LuMgF5 in C2/c, no. 15 was studied in WC, where its calculated smallest direct gap equals 6.913 eV.
Nb2Co in P-3m1 (-3% biaxial strain in the (0001) plane) was studied in PBEsol+DMFT, where its long-time d-shell moment in the paramagnet (maximum over sites) equals 0.579 μ_B, its largest instantaneous d-shell magnetic moment equals 1.747 μ_B and its quasiparticle mass enhancement equals 1.697.
Within r²SCAN+SOC, C10H16O5 in P1, no. 1 (under an applied pressure of 2 GPa) is found to have a calculated energy band gap of 6.1 eV.
Within r²SCAN+rVV10, TiNi6Pb in P4/mmm (on the lattice of TiNi6Ge) is found to have a calculated energy band gap of 0.0 eV.
ordered Sr0.25Ca0.75S in Cmmm, no. 65 was studied in DFT-LDA, where its calculated smallest direct gap equals 2.205 eV.
Within RPA@r²SCAN, TiPtS3Te in P3m1, no. 156 is found to have a ΔEf of -0.9 eV/atom.
CoAu2PdIn in P3m1, no. 156 was studied in MACE-MPA-0 (machine-learned potential), where its incompressibility equals 99 GPa.
CoCu5 in C2/m, no. 12 was studied in EAM (force field), where its mean atomic volume equals 12 Å3/atom.
Fe2NiRhGe8 in Immm, no. 71 was studied in HSE06 hybrid DFT, where its net spin moment equals 0.2 μB per atom.
TiNbMn4 in F-43m, no. 216 was studied in r2SCAN meta-GGA (remark: doubtful), where its ρ_calc equals 7.425 g/cm^3, its average nearest-neighbor distance equals 2.561 Å, its unit-cell edge length a equals 6.858 Å and its average nearest-neighbor distance at the 16-coordinate Nb site equals 2.875 Å.
C2N2S3 in Pnma, no. 62 (under an applied pressure of 6 GPa) was studied in rVV10, where its harmonic mean of the directional hole effective masses equals 1.783 m0.
Within PET-OMat-S+D3(BJ) (machine-learned potential), Hg3S2Se in P63mc is found to have a ΔEf of -0.2 eV/atom.
Within HSE06 hybrid DFT, La2AsPO8 in I-4 is found to have a mean atomic volume of 13 Å3/atom.
Fe2Ni in Immm (+2% biaxial strain in the (010) plane, other dimensions held) was studied in MACE-MPA-0 (machine-learned potential), where its strain energy equals 8.430 meV per atom and its mean biaxial stress (tension positive) equals 5.596 GPa.
Within MACE-MPA-0 (machine-learned potential), W6PtRh in P4/mmm is found to have a stiffness matrix element C44 of 92.38 GPa, a Poisson's ratio (Voigt–Reuss–Hill average) of 0.384, a longitudinal sound speed in the polycrystalline material of 4.500 km/s, a vt (polycrystal) of 1.950 km/s and a Debye temperature from elastic constants of 262.4 K.
Within r2SCAN meta-GGA, FeSnAl in I4mm, no. 107 is found to have a net spin moment of 0.3 μB per atom.